Calculated properties

r2SCAN+D3(BJ)+SOC predicts that Se substituting for P in Cu2PS4 (I-42m) (1 in 8) (remark: doubtful: it includes the strain energy of another functional's geometry) has a substitution energy of 2.62 eV.

LAK predicts that Sb substituting for Cr in Cr2Ir (Fd-3m) (1 in 16) (remark: doubtful: it includes the strain energy of another functional's geometry) has a substitution energy of 1.90 eV.